At the DD-r2SCAN level, the vacancy–tellurium complex (v_P–Te_P) in zinc-blende gallium monophosphide (in its lowest form at each charge) (remark: not checked against measurements) shows a ΔV_rel (q = +2, E_F = E_V) of 11.7 Å^3, a trace of the relaxation volume tensor for q = +2, E_F at the CBM of 6.0 Å^3, a lowest (most negative or least positive) strain derivative of the formation energy among defect orientations, (001) biaxial tension, charge state +2, Fermi level at the valence band maximum of -102 meV/%, a biaxial strain coefficient of the defect formation energy ((001) plane, tensile positive), highest value over all orientations, charge state +2, Fermi energy at the valence-band edge of -25 meV/%, a minimum ∂E_form/∂ε over orientations, uniaxial tension along [110] with lateral relaxation, charge state +2, Fermi level at E_v of -64 meV/% and a max. dE_f/dε over orientations (uniaxial stress ∥ [110], tensile ε > 0, q = +2, E_F = E_VBM) of 40 meV/%.
According to HSE, interstitial nickel (Ni_i) in zircon-type hafnium(IV) silicate (in the lowest form on its migration path) (remark: not checked against measurements) has a ΔV_rel (q = +2, E_F = E_V) of 7.7 Å^3 and a trace of the relaxation volume tensor for q = +2, E_F at the CBM of 15.6 Å^3.
According to HSE, Fe on Ga's site next to S on N's site in wurtzite GaN (P63mc) (in its lowest form at each charge) (remark: not checked against measurements) has a ΔV_rel (q = +1, E_F = E_V) of 13.3 Å^3, a trace of the relaxation volume tensor for q = +1, E_F at the CBM of 19.4 Å^3, a linear strain dependence of the formation energy under in-plane biaxial tension on (001), defect charge +1, Fermi level pinned at the valence band edge of -299 meV/% and a dE^f/dε under [100] uniaxial tension, charge state +1, E_F = E_V of -102 meV/%.
According to r²SCAN, Co on Ni's site near Ni on Si's site in NiSi2 (Fm-3m) (remark: the real crystal may never be dilute in its defects; probably only metastable against splitting into two defects) has a relaxation volume in a 192-site supercell of -10.1 Å^3, a nearest defect atom–Si distance of 2.20 Å and a net atomic charge of the Co defect atom from Bader analysis of -1.06 e.
According to HSE, interstitial hafnium (Hf_i) in theta-aluminum(III) oxide (in the lowest form on its migration path) (remark: depends on the cell's size; a rival form or path lies close; not checked against measurements) has a ΔV_rel (q = +2, E_F = E_V) of 28.2 Å^3 and a trace of the relaxation volume tensor for q = +2, E_F at the CBM of 42.8 Å^3.
According to r²SCAN, the silicon–carbon complex (Si_B–C_N) in c-boron nitride (in its lowest form at each charge) (remark: not checked against measurements) has a relaxation volume in charge state 0 of 8.6 Å^3, a formation energy sensitivity to equibiaxial tensile strain in the (001) plane for the defect with charge 0, ∂E_form/∂ε of -329 meV/%, a rate of change of the formation energy with uniaxial-stress tensile strain along [110], q = 0, lowest value over orientations of -168 meV/% and a rate of change of the formation energy with uniaxial-stress tensile strain along [110], q = 0, highest value over orientations of -163 meV/%.
At the r²SCAN level, Cr on Ga's site in zinc-blende GaAs (F-43m) (in its lowest form at each charge) shows a relaxation volume in charge state 0 of 0.6 Å^3, a minimum dE_f/dε over defect orientations for biaxial tensile strain in the (001) plane, charge state 0 of -37 meV/%, a maximum dE_f/dε over defect orientations for biaxial tensile strain in the (001) plane, charge state 0 of 14 meV/%, a rate of change of the formation energy with uniaxial-stress tensile strain along [110], q = 0, lowest value over orientations of -52 meV/% and a rate of change of the formation energy with uniaxial-stress tensile strain along [110], q = 0, highest value over orientations of 15 meV/%.
According to HSE, Si on C's site next to a vacancy of C in 4H-SiC (P63mc) (in its lowest form at each charge) (remark: not checked against measurements) has a ΔV_rel (q = +1, E_F = E_V) of 13.0 Å^3, a trace of the relaxation volume tensor for q = +1, E_F at the CBM of 13.3 Å^3, a linear strain dependence of the formation energy under in-plane biaxial tension on (001), defect charge +1, Fermi level pinned at the valence band edge of -312 meV/%, a minimum ∂E_form/∂ε over orientations, uniaxial tension along [100] with lateral relaxation, charge state +1, Fermi level at E_v of -198 meV/% and a max. dE_f/dε over orientations (uniaxial stress ∥ [100], tensile ε > 0, q = +1, E_F = E_VBM) of -11 meV/%.
At the DD-r2SCAN level, a scandium substitutional on aluminum (Sc_Al) in zinc-blende aluminium arsenide (in its lowest form at each charge) (remark: not checked against measurements) shows a relaxation volume in charge state 0 of 10.8 Å^3, a formation energy sensitivity to equibiaxial tensile strain in the (001) plane for the defect with charge 0, ∂E_form/∂ε of -55 meV/% and a strain derivative of the defect formation energy under uniaxial tension along [110], charge state 0 of -27 meV/%.
At the RPBE level, a tungsten-vacancy complex (v_Co–W_Co) in alpha-cobalt metal (in the lowest form on its migration path) (remark: this method missed its lab check) shows a defect relaxation volume of 1.2 Å^3.
According to GGA-PBEsol, interstitial silver (Ag_i) in orthorhombic disilicon dinitride oxide (Si2N2O) (#36) (in the lowest form on its migration path) (remark: not checked against measurements) has a ΔV_rel (q = +1, E_F = E_V) of -0.9 Å^3 and a trace of the relaxation volume tensor for q = +1, E_F at the CBM of 9.5 Å^3.
At the DD-r2SCAN level, N on O's site next to Zr on Sc's site in cubic Sc2O3 (Ia-3) (in its lowest form at each charge) (remark: not checked against measurements) shows a relaxation volume in charge state 0 of 3.6 Å^3, a minimum dE_f/dε over defect orientations for biaxial tensile strain in the (001) plane, charge state 0 of -52 meV/%, a maximum dE_f/dε over defect orientations for biaxial tensile strain in the (001) plane, charge state 0 of -43 meV/%, a rate of change of the formation energy with uniaxial-stress tensile strain along [110], q = 0, lowest value over orientations of -31 meV/% and a rate of change of the formation energy with uniaxial-stress tensile strain along [110], q = 0, highest value over orientations of -8 meV/%.
At the r²SCAN level, the lithium–nitrogen complex (Li_i–N_O) in quartz (silicon(IV) oxide) (#154) (in its lowest form at each charge) (remark: not checked against measurements) shows a relaxation volume in charge state 0 of 11.6 Å^3, a formation energy sensitivity to equibiaxial tensile strain in the (001) plane for the defect with charge 0, ∂E_form/∂ε of -60 meV/%, a rate of change of the formation energy with uniaxial-stress tensile strain along [100], q = 0, lowest value over orientations of -35 meV/% and a rate of change of the formation energy with uniaxial-stress tensile strain along [100], q = 0, highest value over orientations of -19 meV/%.
At the DD-r2SCAN level, the vacancy–beryllium complex (v_B–Be_B) in cubic boron monoarsenide (in its lowest form at each charge) (remark: the spin is unsure; not checked against measurements) shows a ΔV_rel (q = -1, E_F = E_V) of 2.6 Å^3, a trace of the relaxation volume tensor for q = -1, E_F at the CBM of 3.7 Å^3, a lowest (most negative or least positive) strain derivative of the formation energy among defect orientations, (001) biaxial tension, charge state -1, Fermi level at the valence band maximum of -125 meV/%, a biaxial strain coefficient of the defect formation energy ((001) plane, tensile positive), highest value over all orientations, charge state -1, Fermi energy at the valence-band edge of 140 meV/%, a minimum ∂E_form/∂ε over orientations, uniaxial tension along [110] with lateral relaxation, charge state -1, Fermi level at E_v of -66 meV/% and a max. dE_f/dε over orientations (uniaxial stress ∥ [110], tensile ε > 0, q = -1, E_F = E_VBM) of 147 meV/%.
At the HSE level, the germanium–fluorine complex (Ge_Zr–F_O) in monoclinic zirconium(IV) oxide (in its lowest form at each charge) (remark: not checked against measurements) shows a ΔV_rel (q = -1, E_F = E_V) of 7.5 Å^3, a trace of the relaxation volume tensor for q = -1, E_F at the CBM of 8.1 Å^3, a linear strain dependence of the formation energy under in-plane biaxial tension on (001), defect charge -1, Fermi level pinned at the valence band edge of -107 meV/% and a dE^f/dε under [100] uniaxial tension, charge state -1, E_F = E_V of -76 meV/%.
According to r²SCAN, La on Y's site next to a vacancy of Y in cubic Y2O3 (Ia-3) (in the lowest form on its migration path) (remark: a rival form or path lies close; not checked against measurements) has a ΔV_rel (q = -3, E_F = E_V) of 21.8 Å^3 and a trace of the relaxation volume tensor for q = -3, E_F at the CBM of 8.7 Å^3.
According to DD-r2SCAN, Pt on Si's site next to S on Si's site in diamond cubic Si (Fd-3m) (in its lowest form at each charge) (remark: the spin is unsure) has a relaxation volume in charge state 0 of -4.5 Å^3, a formation energy sensitivity to equibiaxial tensile strain in the (001) plane for the defect with charge 0, ∂E_form/∂ε of 35 meV/%, a rate of change of the formation energy with uniaxial-stress tensile strain along [110], q = 0, lowest value over orientations of -15 meV/% and a rate of change of the formation energy with uniaxial-stress tensile strain along [110], q = 0, highest value over orientations of 48 meV/%.
According to r²SCAN, the vacancy–nitrogen complex (v_Ti–N_i) in orthorhombic titanium disilicide (TiSi2) (#63) has a relaxation volume in a 216-site supercell of -1.1 Å^3, a nearest defect atom–Si distance of 1.79 Å, an offset of the N atom from the centre of the vacant lattice site of 1.52 Å and a net atomic charge of the N defect atom from Bader analysis of -2.33 e.
At the HSE level, the nitrogen–silver complex (N_O–Ag_Zn) in wurtzite zinc monoxide (#186) (in its lowest form at each charge) (remark: not checked against measurements) shows a relaxation volume in charge state 0 of 7.7 Å^3, a formation energy sensitivity to equibiaxial tensile strain in the (001) plane for the defect with charge 0, ∂E_form/∂ε of -95 meV/%, a rate of change of the formation energy with uniaxial-stress tensile strain along [100], q = 0, lowest value over orientations of -43 meV/% and a rate of change of the formation energy with uniaxial-stress tensile strain along [100], q = 0, highest value over orientations of -19 meV/%.
At the DD-r2SCAN level, the sodium–sodium complex (Na_Mg–Na_Mg) in cubic magnesium monoxide (MgO) (#225) (in its lowest form at each charge) (remark: not checked against measurements) shows a relaxation volume in charge state 0 of 11.5 Å^3.
According to r²SCAN, the scandium–hafnium complex (Sc_Al–Hf_Al) in w-aluminium nitride (in its lowest form at each charge) (remark: not checked against measurements) has a ΔV_rel (q = +1, E_F = E_V) of 14.8 Å^3, a trace of the relaxation volume tensor for q = +1, E_F at the CBM of 21.6 Å^3, a linear strain dependence of the formation energy under in-plane biaxial tension on (001), defect charge +1, Fermi level pinned at the valence band edge of -302 meV/%, a minimum ∂E_form/∂ε over orientations, uniaxial tension along [100] with lateral relaxation, charge state +1, Fermi level at E_v of -112 meV/% and a max. dE_f/dε over orientations (uniaxial stress ∥ [100], tensile ε > 0, q = +1, E_F = E_VBM) of -105 meV/%.
According to DD-r2SCAN, F on O's site next to Nb on Hf's site in monoclinic HfO2 (P21/c) (in its lowest form at each charge) (remark: not checked against measurements) has a relaxation volume in charge state 0 of 2.8 Å^3.
At the HSE level, the vacancy–hafnium complex (v_N–Hf_Si) in β-trisilicon tetranitride (in its lowest form at each charge) (remark: not checked against measurements) shows a ΔV_rel (q = +1, E_F = E_V) of 5.1 Å^3, a trace of the relaxation volume tensor for q = +1, E_F at the CBM of 7.3 Å^3, a linear strain dependence of the formation energy under in-plane biaxial tension on (001), defect charge +1, Fermi level pinned at the valence band edge of -115 meV/%, a minimum ∂E_form/∂ε over orientations, uniaxial tension along [100] with lateral relaxation, charge state +1, Fermi level at E_v of -110 meV/% and a max. dE_f/dε over orientations (uniaxial stress ∥ [100], tensile ε > 0, q = +1, E_F = E_VBM) of 39 meV/%.
At the r²SCAN level, the vacancy–zinc complex (v_O–Zn_Ga) in β-gallium sesquioxide (#12) (in its lowest form at each charge) (remark: not checked against measurements) shows a ΔV_rel (q = -1, E_F = E_V) of -0.3 Å^3, a trace of the relaxation volume tensor for q = -1, E_F at the CBM of -7.5 Å^3, a linear strain dependence of the formation energy under in-plane biaxial tension on (001), defect charge -1, Fermi level pinned at the valence band edge of 49 meV/% and a dE^f/dε under [100] uniaxial tension, charge state -1, E_F = E_V of -40 meV/%.